We ran PET-OMat-S (machine-learned potential) on Ag<sub>5</sub>CuGaSn (Pmm2, no. 25) (remark: without LO-TO splitting) and found that its highest zone-center phonon frequency is 159 cm-1. When HfSi<sub>3</sub>C<sub>2</sub>Ge<sub>2</sub> (Pm, no. 6) is calculated with PET-OMat-S (machine-learned potential) (remark: without LO-TO splitting), the highest zone-center phonon frequency is 892 cm-1. When Mg<sub>2</sub>PCl (R3m, no. 160) (+2.4% equibiaxial strain in (0001), other strain components zero) is calculated with MACE-MPA-0 (machine-learned potential) (remark: without LO-TO splitting), the highest zone-center phonon frequency is 362 cm-1. We ran EAM (force field) on WPt (P4/mmm) (remark: without LO-TO splitting) and found that its highest zone-center phonon frequency is 148 cm-1.